- SnTiCa2O6 (Pmm2): r2SCAN (remark: doubtful) CBM effective mass 1.08 m_0
- Cd4MgSe3Te2 (R3m): PW91 CBM effective mass 0.07 m_0
- B8 barium oxide, -1.6% [1-100] uniaxial strain: vdW-DF (remark: doubtful) CBM effective mass 0.55 m_0 [measured: unstrained BaO (phase not stated): electron mass 0.86 m_e (500 to 700 K, polaron, Hall mobility)]
- O3-RhNaO2 (R-3m), biaxial ε_∥ = -3%, (0001) plane: PBEsol CBM effective mass 0.75 m_0